Computed values

compound; space group; system; theory; remark; ⁹¹Zr isotropic hyperfine coupling constant [MHz]
HfZrO₄; Pc; F atom occupying an O lattice site neighboring a La atom occupying a Zr lattice site (FO–LaZr), polar orthorhombic phase, Hf and Zr in alternate (001) planes, charge +1, spin 1/2, on the O site with 2 Hf and 1 Zr at a mean 2.11 Å, about C1 symmetry, nucleus: Zr with 7 O at 2.02 to 2.29 Å, 2.12 Å from the atom with the most spin; DD-PBE0 on HSE06 geometries; "a lower, rearranged state exists; the isotropic part is numerically unsure by about 3 MHz; the isotropic part lacks core polarization"; 14.9
m-ZrO₂; -; Ga atom occupying a Zr lattice site neighboring a N atom occupying an O lattice site (GaZr–NO), charge +1, spin 1/2, on the O site with 3 Zr at a mean 2.09 Å, about C1 symmetry, nucleus: Zr with 6 O at 2.03 to 2.30 Å and 1 N at 2.23 Å, 2.23 Å from the atom with the most spin; r2SCAN on HSE06 geometries; "this charge is never the stable one; the isotropic part is numerically unsure by about 3 MHz; the isotropic part lacks core polarization; in a test radical the isotropic part was over 25% off the all-electron value"; 7.99